DFT results

Within HSE06 on r2SCAN geometries, a Ga atom (bonded to 4 O; 2.39 Å from the defect) at an O vacancy holding two H (charge +2; as one H on metal and a hydroxyl; the missing O was bonded to 2 In and 2 Zn; nearest metals Zn at 1.9 Å, Zn at 2.0 Å, In at 2.3 Å, In at 2.7 Å and Ga at 3.5 Å) in amorphous InGaZnO4 of low density (5.24 g/cm³) (remark: such values missed their lab check; a learned potential made the glass) is found to have a quadrupole interaction constant C_Q of the ⁷¹Ga nucleus of 13.8 MHz.